First-principles data

Within PBE+D3, Ca2ZnGe [Fmmm] is found to have a formation energy of -0.46 eV per atom.
ZrMoSi4 [P2] (-1.6% uniaxial strain along [001]) was studied in DFT-LDA, where its volume equals 14.3 Å³ per atom.
perovskite-type Mn4C [Pm-3m] (-3% biaxial strain in the (111) plane) was studied in optB86b-vdW (remark: doubtful), where its net magnetic moment equals 0.05 μB per atom.
rhombohedral ZnMg4O5 [R-3m, rhombohedral] was studied in SevenNet-0 (machine-learned potential), where its bulk modulus equals 142 GPa.
cubic SnAuMgLi [F-43m, cubic] (keeping the LiMgPdSn lattice) was studied in GGA-PBEsol (remark: without LO-TO splitting), where its highest zone-center phonon frequency equals 338 cm⁻¹.
Within r2SCAN+D3(BJ), trigonal MoWS2Se2 [P3m1, trigonal] (-1.5% (0001) biaxial strain) is found to have an energy relative to the unstrained cell of 7.379 meV/atom and a mean in-plane stress, positive in tension of -4.221 GPa.
WMo [Ama2] (+1.6% biaxial strain in the (010) plane) was studied in MACE-MPA-0 (machine-learned potential), where its volume equals 16.2 Å³ per atom.
monoclinic NiPtIr2Si4 [Pm, monoclinic] (-2.4% (100) biaxial strain) was studied in GGA-PBE, where its density of states within about 0.2 eV of the Fermi level equals 0.274 states/eV per atom and its mean in-plane stress, positive in tension equals -8.091 GPa.
Within GGA-PBEsol, cubic ZnS (strained +2.25% in shear between [001] and [110]) is found to have an energy relative to the unstrained cell of 1.490 meV/atom and a shear stress of 1.101 GPa.
tetragonal NiCo2Ag [I4/mmm, tetragonal] was studied in GGA-PBE, where its calculated band gap equals 0.00 eV.
hexagonal AlP [P6_3mc, hexagonal] (under 10 GPa) was studied in r2SCAN+D4, where its lowest optical phonon at the zone centre (negative if imaginary) equals 91.50 cm⁻¹ and its mean electronic relative permittivity equals 7.397. In the lab, AlP (F-43m) at ambient pressure shows an electronic permittivity of 7.54.
rhombohedral Zn2SSe [R3m, rhombohedral] was studied in GGA-PBEsol (remark: without LO-TO splitting), where its highest zone-center phonon frequency equals 301 cm⁻¹.
orthorhombic TiK2As2 [Ibam, orthorhombic] was studied in GGA-PBE, where its elastic Debye temperature equals 185.7 K.
Within GGA-PBE, hexagonal Co6TaGe6 [P6/mmm, hexagonal] (under uniaxial strain of +1% in the [1-100] direction) is found to have a mean transverse strain of -0.224 %.
Within GGA-PBEsol, HgMgS2 [P3m1] is found to have a hole mass (harmonic mean over directions) of 0.295 m_e.
orthorhombic Co2MoTa [Cmmm, orthorhombic] was studied in GGA-PBE, where its density of states within about 0.2 eV of the Fermi level equals 0.917 states/eV per atom and its mean Fermi velocity equals 4.011 10⁵ m/s.